DFT results

trigonal Bi$_2$SbTe$_3$ in P3m1, no. 156, under uniaxial strain of +2.4% in the [1$\bar{1}$00] direction
functional: PBE+D3(BJ)
lattice constant a: 4.455 Å
lattice constant c: 23.45 Å
density: 7.718 g/cm³
mean distance to the nearest neighbour: 3.079 Å
shortest distance from Te to its first shell of neighbours: 3.018 Å
longest distance from Te to its first shell of neighbours: 3.428 Å